Task: estimate the r2SCAN+rVV10 result for Tl₃CaBr₅ [Pnma] (no spin).
Answer: density ρ 5.56 g/cc and cohesive energy per atom 3.18 eV/atom